First-principles data

When CH4/Co(0001) is calculated with r2SCAN+rVV10//rev-vdW-DF2 (remark: the same calculation in rev-vdW-DF2 missed its lab check), the ΔE_ads (negative for stable adsorption) is -0.16 eV.
When W(CO)6 adsorbed on Si(111)-(1×1)-H with monolayer H termination of the top Si atoms (coverage 0.87 per nm², intact) is calculated with r2SCAN+rVV10 (remark: not checked against measurements), the binding energy to the surface (negative if bound) is -0.29 eV.
When dicobalt hexacarbonyl tert-butylacetylene adsorbed on hydroxylated bixbyite Y2O3(111), with 3.1 bridging OH per nm² (coverage 0.52 per nm², intact) is calculated with HSE06-D3//r2SCAN+rVV10 (remark: not checked against measurements), the binding energy to the surface (negative if bound) is -2.04 eV.
When EtCOOH adsorbed on bare CoSi2(111), ending in a Si-Co-Si trilayer (coverage 0.91 per nm², intact) is calculated with rev-vdW-DF2 (remark: not checked against measurements; at best metastable, as a reacted form is lower in r2SCAN+rVV10), the binding energy to the surface (negative if bound) is -0.88 eV.
We ran rev-vdW-DF2//r2SCAN+rVV10 on BuNH2 adsorbed on amorphous Si3N4 with 4.3 NH2 and 4.3 NH per nm² (coverage 0.86 per nm², intact) (remark: not checked against measurements; one small patch, and a learned potential made the glass; the surface is metastable, as it has a lower form; a bond of the surface opens) and found that its binding energy to the surface (negative if bound) is -0.95 eV.
When SiCl4 adsorbed on fluorinated α-Al2O3(1-102), with 8.2 terminal F and 8.2 bridging F per nm² (coverage 0.82 per nm², intact) is calculated with r2SCAN+rVV10 (remark: not checked against measurements; the surface is metastable, as it has a lower form; at best metastable, as a reacted form is lower in r2SCAN+rVV10), the binding energy to the surface (negative if bound) is -1.33 eV.
When W(CO)6 adsorbed on bare amorphous InGaZnO4 (coverage 0.86 per nm², intact) is calculated with HSE06-D3//r2SCAN+rVV10 (remark: not checked against measurements; one small patch, and a learned potential made the glass; a bond of the surface opens), the binding energy to the surface (negative if bound) is -1.44 eV.
We ran rev-vdW-DF2//r2SCAN+rVV10 on TiCl4 adsorbed on bare monoclinic WO3(001) (coverage 0.92 per nm², intact) (remark: not checked against measurements) and found that its binding energy to the surface (negative if bound) is -0.85 eV.
We ran rev-vdW-DF2//r2SCAN+rVV10 on toluene adsorbed on α-cristobalite SiO2(101) with 4.9 single silanols per nm² (coverage 0.61 per nm², intact) (remark: the same calculation in r2SCAN+rVV10 missed its lab check) and found that its binding energy to the surface (negative if bound) is -0.57 eV.
We ran RPA@PBEsol//r2SCAN+rVV10 on Cl adatom on clean Pd(111) (coverage 0.95 per nm²) (remark: not checked against measurements) and found that its binding energy to the surface (negative if bound) is -2.83 eV.
When clean RuAl(110) with adsorbed AsH3 (coverage 1.00 per nm², intact) is calculated with vdW-DF2 (remark: the same calculation in r2SCAN+rVV10 missed its lab check; at best metastable, as a reacted form is lower in r2SCAN+rVV10), the binding energy to the surface (negative if bound) is -0.83 eV.
When EtOH adsorbed on TiN(111), with a full layer of NH in the places of the next N (coverage 1.08 per nm², intact) is calculated with rev-vdW-DF2 (remark: not checked against measurements; an idealized termination), the binding energy to the surface (negative if bound) is -0.40 eV.